[DFT (PBE)] SnGe (F-43m): bulk modulus = 46 GPa
[GFN1-xTB (tight binding)] orthorhombic SiGe (No. 44): bulk modulus = 76 GPa